Computed values

1. sodalite-type Ca4Al6WO16 [I-43m]: DFT-PBE G_iso 34.4 GPa, E_iso 90.4 GPa, isotropic transverse contraction ratio 0.315, single-crystal elastic constant C11 106 GPa, single-crystal elastic constant C12 69.2 GPa, single-crystal elastic constant C13 69.2 GPa